Simulation summary

| Formula | System | Functional | Remark | Log10 of the rate constant in cm³ molecule⁻¹ s⁻¹ (100 °C, high-pressure limit) | Log10 of the rate constant in cm³ molecule⁻¹ s⁻¹ (200 °C, high-pressure limit) | Log10 of the rate constant in cm³ molecule⁻¹ s⁻¹ (300 °C, high-pressure limit) | Log10 of the rate constant in cm³ molecule⁻¹ s⁻¹ (400 °C, high-pressure limit) |
|---|---|---|---|---|---|---|---|
| gas-phase reaction Mo(CO)5 + SiH(OSiH3)3 → MoH(Si(OSiH3)3)(CO)5 | second reactant: a molecular model of a hydride; surface modeled: silica | transition-state theory with Eckart tunneling on r2SCAN-D4//ωB97X-D3(BJ) | not checked against measurements; in ωB97M-V at 300 °C it's limited by collisions, so only an upper bound; a lower saddle may exist; part of the path wasn't followed, so the barrier may be higher; overstated, as the saddle lies below the reactants | -9.7 | -9.6 | -9.8 | -10.3 |
| MoOCl3 + BCl3 → Mo(BCl2O)Cl4 (addition, gas phase) | - | transition-state theory with Eckart tunneling on ωB97M-V//ωB97X-D3(BJ) | not checked against measurements; may be far slower at low pressure | -16.3 | -16.2 | -16.0 | -15.9 |
| gas-phase ligand exchange MoH2(EtCp)2 + SiH2Cl2 → MoH(EtCp)2Cl + SiH3Cl | - | transition-state theory with Eckart tunneling on ωB97M-V//ωB97X-D3(BJ) | not checked against measurements | -32.5 | -28.9 | -26.6 | -25.0 |
| the gas-phase protolysis B(CH3)2(NH2) + NH3 → B(CH3)(NH2)2 + CH4 | - | transition-state theory with Eckart tunneling on r2SCAN-D4//ωB97X-D3(BJ) | the same calculation in ωB97M-V missed its lab check on rates | -34.6 | -30.3 | -27.3 | -25.1 |